Simulation summary

With r²SCAN+U, at 0 K, by one route, we obtain for BaVF₄ [#36] a spontaneous electric polarisation (Ps) of 9.1 μC/cm2.